Simulation summary

We ran rev-vdW-DF2//r2SCAN+rVV10 on the reaction Ru(EtCp)(NC4H4) → Ru(EtCp)* + NC4H4* (Ru(EtCp)(NC4H4) = (ethylcyclopentadienyl)(pyrrolyl)ruthenium) on clean Mo(110) surface (1.12 nm² surface unit cell) (remark: not checked against measurements) and found that its energy change from isolated reactants to adsorbed products, surface annealed is -4.26 eV.
When the reaction O(surface) + H2S(g) → S(surface) + H2O(g) on initially bare bixbyite In2O3(111), after replacing 5.1 O per nm² by S (surface unit cell of 1.78 nm²) is calculated with RPA@PBEsol//r2SCAN+rVV10 (remark: not checked against measurements), the avg. reaction energy, zero to current coverage is -1.00 eV.
We ran ωB97M-V//ωB97X-D3(BJ) on dissociative electron attachment to gas-phase Mo(CO)5(PH3) producing Mo(CO)5⁻ and PH3 (remark: not checked against measurements) and found that its E_th (thermochemical, 0 K) is -0.40 eV.
We ran RPBE//rev-vdW-DF2 on Al(CH3)I* → AlI* + CH3* on Al-terminated Al3Ta(110) (remark: this method puts whole depositions too far uphill; the surface itself rearranges) and found that its reaction energy relative to isolated adsorbed species, without coadsorbate interactions is 0.58 eV.
When the reaction Na-O + H2O → Na-OH + H-O of one molecule with one Na-O bond in Na2Si2O5 (amorphous) (single typical site, bond length 2.2 Å, first shell of target Na: 6 O, of leaving O: 1 Si and 3 Na, angles to the bond at O: 93°, 103°, 124°) is calculated with r2SCAN+rVV10 (remark: a learned potential made the glass; other bonds change too; the attacked bond doesn't fully break), the zero-point correction to E_TS, with the free gas and the empty glass as reference is 0.10 eV and the change in zero-point energy on reaction (from the free molecule and the empty glass) is 0.12 eV.
When SiCl4 on 2×1-reconstructed Si0.5Ge0.5(100) with both atoms of each dimer capped by one Cl (non-dissociative adsorption, θ = 0.82 nm⁻²) is calculated with ωB97M-V//r2SCAN+rVV10 (remark: not checked against measurements; one random arrangement of the alloy), the E_ads (negative for stable adsorption) is -0.32 eV.
We ran r²SCAN on β-Ga2O3 (C2/m) with Hf on 8.33% of the Ga sites (3.2×10²¹ cm⁻³) (periodic array of neutral dopants, site beside 6 O, at the undoped r2SCAN lattice, no spin-orbit coupling) (remark: not checked against measurements) and found that its doping-induced valence band edge shift (aligned at the host cores) is -0.150 eV, its VBM spectral weight is 92 %, its Hf share of the VB edge is 0.2 %, its host-core-aligned shift of the conduction band minimum (CBM) with doping is 0.083 eV, its conduction-band-edge spectral weight after doping is 95 % and its hafnium character of the conduction band edge is 2.2 %.
We ran r2SCAN-D4//PBE0-D3(BJ) on the gas-phase reaction YCl3(PMe3) → YCl3 + PMe3 (remark: not checked against measurements) and found that its bond dissociation enthalpy (BDE) at 298 K is 141.2 kJ mol⁻¹.
When an O atom (neighbours Zn at 2.00 Å (which has 4 O), In at 2.10 Å (5 O), Ga at 2.16 Å (5 O), In at 2.19 Å (5 O); 2.13 Å from the defect) at an O vacancy holding one H (charge +1; as H on metal; the missing O was bonded to 1 In, 2 Ga and 1 Zn; nearest metals Ga at 1.8 Å, Zn at 2.1 Å, In at 2.3 Å, Ga at 2.3 Å and Ga at 3.4 Å) in a-InGaZnO4 is calculated with r2SCAN ΔSCF (remark: not checked against measurements; a learned potential made the glass; without the cell's charged background, about 0.2 eV higher per unit of positive charge), the XPS chemical shift ΔE_b of the O 1s level relative to its mean in the defect-free film is 0.54 eV.
When a surface Hf atom (bonded to 6 O; 0.9 Å below the adsorbate-free surface's top heavy atom) beside reacted HBr (split into Br (on Hf) and H (on O)) on bare monoclinic-phase HfO2 (001) substrate (adsorption density 0.95 nm⁻²) is calculated with PBEsol ΔSCF on r2SCAN+rVV10 geometries (remark: its lab check passed, but had no case like this; the surface is metastable, as it has a lower form; its calibration, in a metal, may not carry over; other products may be lower; less sure for a transition metal in a compound), the binding energy E_b of the hafnium 4f7/2 level with respect to the vacuum level of the surface without adsorbates (calibrated to one measured line) is 21.80 eV.
When an adsorbed Mo5 cluster on the basal plane of monolayer 1T-HfS2 (lowest-energy structure found, unreacted with the surface) is calculated with PBEsol (remark: the same calculation in r2SCAN+rVV10 missed its lab check; rests on an intact structure that is metastable against reacting with the surface; the flat form isn't level), the −E_form per atom of the adsorbed cluster, relative to isolated adatoms (positive = stable) is 0.29 eV, the E_(N−1) + E_1 − E_N (adsorbed clusters and isolated adatom) is 0.16 eV, the energy per atom relative to the bulk metal is 2.19 eV, the average energy per atom needed to remove all atoms of the cluster from the surface to vacuum as free atoms is 4.93 eV and the ΔE of fission into supported clusters of size 3 and 2 is 2.61 eV.
When an O atom (bonded to 4 Zr at 2.16 to 2.34 Å; 2.4 Å into the monoclinic ZrO2 from the interface) in a stack of ZrO2 (monoclinic, (001) orientation) on SiO2 (amorphous) is calculated with r2SCAN ΔSCF on HSE06 geometries (remark: atoms' shifts narrowly missed their lab check; one small model of the interface), the O 1s core-level shift (CLS) referenced to the mean binding energy within the m-ZrO2 layer is 0.21 eV.
We ran transition-state theory on optB88-vdW//r2SCAN+rVV10 on the reaction O-H* + MoCl5 → O-MoCl4* + HCl at a full inhibitor layer of ethanol (bound by EtOH + OH* → C2H5O* + H2O; 3.4 per nm²), less one molecule per cell, on amorphous SiO2 film surface with an areal OH density of 4.1/nm² (cell footprint 1.45 nm², gas pressure set to 10 Pa) (remark: not checked against measurements; from a constrained structure, not a true saddle; one patch of a glass that a learned potential made; the slab has a lower form; with estimated vibrations) and found that its log10 of the site-normalized net reaction rate in s⁻¹ at 250 °C, with competing channels neglected is 3.5, its log10 of the site-normalized net reaction rate in s⁻¹ at 400 °C, with competing channels neglected is 2.7 and its log10 of the site-normalized net reaction rate in s⁻¹ at 550 °C, with competing channels neglected is 2.1.
We ran transition-state theory on optB88-vdW//r2SCAN+rVV10 on 1,3-dimethylimidazol-2-ylidene adsorbed on clean TiN(100) (cell footprint 1.16 nm², gas pressure set to 10 Pa) (remark: not checked against measurements) and found that its log10 of the equilibrium site occupancy (fraction of sites) by the intact molecule at 250 °C, neglecting reactions is -0.2.
We ran LAK with a full core hole on r2SCAN geometries on an O atom (of a hydroxyl; neighbours In at 2.08 Å (which has 5 O), In at 2.19 Å (6 O); H at 0.970 Å; 0.97 Å from the defect) at interstitial H (charge +1; as a hydroxyl; nearest metals In at 2.6 Å, In at 2.6 Å, Ga at 2.8 Å, In at 2.8 Å and In at 3.2 Å) in amorphous In-Ga oxide (In:Ga = 3:1) (1 eV broadening, energy scale calibrated to ZnO's measured peak) (remark: not checked against measurements; a learned potential made the glass; includes a lasting rearrangement of the glass) and found that its oxygen K-edge photoabsorption cross section at peak 1 of 3 is 1.53 Mb, its maximum cross-section σ_max of O K-edge absorption peak 2 of 3 is 0.71 Mb and its O K-edge NEXAFS cross section at the 3rd of 3 maxima is 0.42 Mb.
We ran HSE06-D3(BJ)//r2SCAN+rVV10 on the reaction Ru(tmm)(CO)3 → Ru(tmm)(CO)2* + CO (Ru(tmm)(CO)3 = tricarbonyl(trimethylenemethane)ruthenium) at a full inhibitor layer of pyridine (bound by pyridine + H* → C5H6N*; 1.4 per nm²), less one molecule per cell, on amorphous TiO2 film surface with an areal OH density of 4.1/nm² (1.46 nm² surface unit cell) (remark: not checked against measurements; an unconfirmed saddle; one patch of a glass that a learned potential made) and found that its transition-state energy referenced to the reactants at infinite separation is 1.05 eV, its activation barrier relative to the adsorbed state is 1.83 eV and its inhibitor-induced shift in transition-state energy (inhibited minus uninhibited surface, each at its best site) is 0.24 eV.